Computed values

Crystal	Space group	Case	Method	Result
NiSc2As	Amm2, #38	(001) plane strained biaxially by -2%	PET-OMat-S (machine-learned potential)	energy relative to the unstrained structure 9.343 meV per atom; mean in-plane stress σ∥ (positive = tensile) -4.258 GPa
9R-barium ruthenate	-	-1.2% uniaxial deformation along [11-20]	GGA-PBEsol	energy relative to the unstrained structure 0.903 meV per atom; axial stress under uniaxial loading (tensile positive) -1.803 GPa